Simulation summary

| Formula | Space group | Case | Method | Result | experimental value |
|---|---|---|---|---|---|
| ordered Ge0.2Si0.8C | R3m | - | PBEsol | lattice parameter a 2.957 Å; unit-cell parameter c 43.55 Å; calculated density 3.701 g/cc; mean nearest-neighbor separation 1.837 Å | - |
| rhombohedral bismuth iron oxide | R3c | (0001) plane strained biaxially by +0.75% | PBEsol | lattice parameter a 5.586 Å; unit-cell parameter c 13.55 Å; calculated density 8.514 g/cc; mean nearest-neighbor separation 2.015 Å; shortest Bi–neighbor distance in the first coordination shell 2.305 Å; maximum first-shell Bi–neighbour separation r_max 2.454 Å | unstrained BiFeO3 (R3c): density = 8.31 g/cm³ (polycrystal, pycnometer); unstrained BiFeO3 (rhombohedrally distorted perovskite, R3c): a = 5.579, c = 13.869 Å (ceramic, 298 K) |